Calculated properties

At the GGA-PBEsol level, NaLi2MoO3F3 (R3) (remark: doubtful) shows an effective mass of electrons of 4.74 mₑ. At the PET-MAD-S 1.6+D3(BJ) (machine-learned potential) level, K$_{2}$RbH$_{2}$F (No. 139) shows an enthalpy of formation of -1.20 eV per atom.